With DFT-HSE06, we obtain for LiCa2CuSeS2 in R-3m a theoretical E_g^dir of 2.82 eV.

With r2SCAN+U, we obtain for monoclinic V₃Si₂O₈ in No. 7 a volume of 10.1 Å3/atom.

Calculations on Cu4(SO4)Se in P213 with r2SCAN+rVV10 yield a formation energy from the elements of -0.61 eV per atom.

Calculations on tetragonal Cr₂Ge in No. 129 with DFT-r2SCAN yield a density ρ of 6.47 g/cc, an energy above the lowest-energy combination of other phases of -5 meV atom⁻¹, a cohesion energy of 3.63 eV per atom and an electronic density of states at the Fermi level N(E_F) of 0.32 per eV per atom.

Calculations on tetragonal SnCuCaS₂ in No. 129 with DFT-r2SCAN yield a magnetization M of 0.00 μB/atom.

Calculations on TiRuTeO7 in C2221 with r2SCAN+rVV10 yield a magnetization M of 0.00 μB/atom.

With r2SCAN+rVV10, we obtain for hexagonal MoYSbO₇ in No. 186 a formation energy from the elements of -2.18 eV per atom.

With AFQMC on cohesion (against r2SCAN), we obtain for hexagonal NbScN₂ in No. 194 an AFQMC correction to E_coh of 0.21 eV per atom.

Calculations on TiGe5 in P63/mmc with DFT-r2SCAN yield a formation energy from the elements of 0.11 eV per atom.

Calculations on orthorhombic Ru₂FeMn in No. 40 with DFT-r2SCAN yield a formation energy from the elements of 0.00 eV per atom.

Calculations on Sr2InGaO5 in P21/c with DFT-r2SCAN yield a density ρ of 5.65 g/cc and a cohesion energy of 5.05 eV per atom.

Calculations on hexagonal Mn₃YO₅ in No. 194 with DFT-HSE06 yield a theoretical E_g^dir of 1.81 eV.

Calculations on orthorhombic RuBaF₅ in No. 19 with r2SCAN+U yield a formation energy from the elements of -2.95 eV per atom.

Calculations on trigonal WAg₂Ba₂Te₅ in No. 147 with DFT-r2SCAN yield a volume of 32.9 Å3/atom.

Calculations on the tetragonal Fe₂BaGe₂(103) surface in No. 139 with DFT-r2SCAN yield a work function φ of 3.51 eV.

Calculations on orthorhombic MnCuOSe in No. 59 with r2SCAN+rVV10 yield a formation energy from the elements of -1.07 eV per atom.